- Ti4Cd3(105) (I4/mmm): r2SCAN workfunction 4.00 eV
- BiSbTe3 (R3m): perturbation theory (r2SCAN) high-frequency dielectric constant ε_∞ used in the AMSET calculation 29.5
- AuGeTe (Pmn21): LDA total magnetic moment per atom 0.00 Bohr magnetons per atom
- MnGa2 (P4/mmm), gap: HSE06: Meep, on r2SCAN reticle-induced offset in best focus between two pitches 10.2 nm, dense-line contrast of the mask 91.9 %
- Zr2CuSb3 (P-4m2): PBEsol compression modulus 104 GPa
- TaNbO5(201) (Pnma): r2SCAN valence band maximum below the vacuum level 7.40 eV
- NdAgOS (P4/nmm): HSE06 formation energy per atom -2.04 eV per atom
- HgTe (F-43m), (211) surface: PBEsol surface energy γ 0.23 J/m²